When WMoTe4 (R3m) is calculated with HSE, the computed bandgap energy is 1.29 eV.
We ran r²SCAN on Rb3AsO4 (P63) and found that its computed bandgap energy is 3.14 eV.
When L12 Pt3Cu is calculated with HISS, the computed bandgap energy is 0.00 eV.
When TaNb2C2 (R-3m) is calculated with HSE03, the computed bandgap energy is 0.00 eV.
We ran DD-r²SCANH on BaPdH6 (R-3m) (on the lattice of SrPdH6) and found that its computed bandgap energy is 3.36 eV.
When Ba2SrS3 (Immm) is calculated with HSEsol, the computed bandgap energy is 3.09 eV.
When MgBe2ZnS4 (P-42m) (+1% biaxial strain in the (001) plane) is calculated with LDA, the computed bandgap energy is 3.16 eV.
We ran HSE12s on Sc2Ni2Si (Immm) and found that its computed bandgap energy is 0.00 eV.
We ran r²SCAN on TaNbWSi6 (Fmm2) and found that its computed bandgap energy is 0.00 eV.
We ran CAM-B3LYP on Ba2ScAgO4 (P4/mmm) and found that its computed bandgap energy is 6.29 eV.
We ran DD-RSH-CAM on TeAsCl (P63mc) (-2.4% uniaxial strain along [1-100]) and found that its computed bandgap energy is 1.81 eV.
When Hf4ZrS9Te (P3m1) (+3% uniaxial strain along [11-20]) is calculated with HSE06+D3(BJ), the computed bandgap energy is 0.00 eV.